Computed values

Within PET-OMAD-S (machine-learned potential), Cl substituting for N in WMoN2 (space group P63/mmc) (1 in 16) is found to have a substitutional energy of 4.56 eV.
Within PBE, Cu substituting for Zn in Mg3ZnO4 (space group C2/m) (1 in 4) is found to have a substitutional energy of 2.12 eV.
Cu substituting for Pb (CuPb) in a sheet of PbSn3O4 (1 in 4) was studied in PBEsol, where its substitutional energy equals 1.42 eV.
Br substituting for S (site 2 of 2) in Zr3S2Se4 (space group R3) (1 in 8) was studied in r²SCAN+D3(BJ)-ATM (remark: doubtful), where its substitutional energy equals 0.08 eV.
P substituting for C (PC) (site 1 of 3) in SnSi4C5 (space group I-4m2) (1 in 25) was studied in PBEsol (remark: doubtful: it includes the strain energy of another functional's geometry), where its substitutional energy equals 1.28 eV.
Al substituting for Si (AlSi) (site 1 of 3) in Ge5Si3 (space group R3m) (1 in 12) was studied in r2SCAN (remark: doubtful: it includes the strain energy of another functional's geometry), where its substitutional energy equals 0.41 eV.
Bi substituting for Se (BiSe) (site 3 of 3) in SnGeSSe3 (space group P3m1) (1 in 12) was studied in PET-OMat-S+D3(BJ) (machine-learned potential), where its substitutional energy equals 0.18 eV.
Mg substituting for Cd (MgCd) in Li4PdCdIn2 (space group R3m) (1 in 4) was studied in PBE, where its substitutional energy equals 0.29 eV.
As substituting for Te (AsTe) (site 1 of 2) in Cu4SeTe3 (space group P-6m2) (1 in 12) was studied in PET-OMat-S (machine-learned potential), where its substitutional energy equals 0.12 eV.
Within r2SCAN, F substituting for O (FO) (site 3 of 4) in ZrHf3O8 (space group P2/m) (1 in 16) is found to have a substitutional energy of 1.24 eV.
Within PBEsol, Cu substituting for Zn (6-fold site) in Zn2Mn3O8 (space group P63mc) (1 in 4) is found to have a substitutional energy of 2.00 eV.
Br substituting for Se (BrSe) (4-fold site) in CsAg4Se3 (space group P4/mmm) (1 in 12) was studied in LDA, where its substitutional energy equals -1.26 eV.
Ni substituting for Pd in Pt3Pd2 (space group C2/m) (1 in 12) was studied in r²SCAN+rVV10 (remark: doubtful: it includes the strain energy of another functional's geometry), where its substitutional energy equals -0.12 eV.
Within PBE+D3(BJ), Zn substituting for Cd (ZnCd) in CdS (space group P-3m1) (1 in 18) (remark: doubtful: it includes the strain energy of another functional's geometry) is found to have a substitutional energy of 0.17 eV.
Within PBE+D3(BJ), As substituting for S (AsS) (next to 3 W) in TaWS2Se2 (space group P3m1) (1 in 8) is found to have a substitutional energy of 1.97 eV.
Within MACE-MPA-0+D3(BJ) (machine-learned potential), Sb substituting for Sn (SbSn) in SnGeS4 (space group P3m1) (1 in 4) is found to have a substitutional energy of 0.90 eV.
Within SevenNet-0 (machine-learned potential), Sb substituting for Si (SbSi) (4-fold site) in GeSi5N8 (space group R-3m) (1 in 20) is found to have a substitutional energy of 3.95 eV.
In substituting for Mg (InMg) (site 2 of 3) in MgZnO2 (space group Cm) (1 in 6) was studied in PET-MAD-S 1.6 (machine-learned potential), where its substitutional energy equals 3.80 eV.
Within r²SCAN+D3(BJ), P substituting for Se (PSe) in Mo2S2SeTe (space group P3m1) (1 in 4) is found to have a substitutional energy of 1.12 eV.
Within PBE, As substituting for S (AsS) (next to 3 Sn) in ZrSn3S8 (space group R-3m) (1 in 16) (remark: doubtful: it includes the strain energy of another functional's geometry) is found to have a substitutional energy of 1.62 eV.
Within PET-OMat-S+D3(BJ) (machine-learned potential), Ge substituting for C (GeC) in 2H-SiC (1 in 18) is found to have a substitutional energy of 4.10 eV.
Sb substituting for As (SbAs) (site 4 of 4) in In3GaAs4 (space group R3m) (1 in 16) was studied in PET-MAD-S 1.6 (machine-learned potential), where its substitutional energy equals 0.62 eV.
Ge substituting for Ga (GeGa) (site 4 of 4) in Ga2BP3 (space group Pm) (1 in 8) was studied in PET-OMAD-S (machine-learned potential), where its substitutional energy equals 0.67 eV.
Within PET-MAD-S 1.6 (machine-learned potential), Ti substituting for Sc (TiSc) (site 1 of 3) in Sc5AlN6 (space group C2/m) (1 in 10) is found to have a substitutional energy of 0.34 eV.
Sb substituting for Ge (SbGe) (site 1 of 4) in GeSi2 (space group P3m1) (1 in 12) was studied in LDA, where its substitutional energy equals 1.09 eV.
Pb substituting for Al (4-fold site) in Pt2TiAl6 (space group C2/m) (1 in 24) was studied in r2SCAN (remark: doubtful: it includes the strain energy of another functional's geometry), where its substitutional energy equals 2.14 eV.
Within PBEsol, As substituting for Ge in YAl2Ge2 (space group P-3m1) (1 in 12) is found to have a substitutional energy of -0.14 eV.
V substituting for W (next to 3 S and 3 Se) in W2SSe3 (space group P3m1) (1 in 8) was studied in r²SCAN+D3(BJ), where its substitutional energy equals -0.40 eV.
Ag substituting for Cu (AgCu) (site 1 of 3) in ZrTiCu2 (space group Cm) (1 in 12) was studied in r2SCAN (remark: doubtful: it includes the strain energy of another functional's geometry), where its substitutional energy equals 0.54 eV.
Ga substituting for Si (GaSi) in LiSi2N3 (space group Cmc21) (1 in 12) was studied in PBE, where its substitutional energy equals 3.83 eV.
Within PBE, Cl substituting for Te (ClTe) in Li5GaN2Te (space group P4/mmm) (1 in 4) (remark: doubtful: it includes the strain energy of another functional's geometry) is found to have a substitutional energy of -1.27 eV.
Within SevenNet-0 (machine-learned potential), Co substituting for Pt (CoPt) in BaPtSi3 (space group I4mm) (1 in 5) is found to have a substitutional energy of 1.21 eV.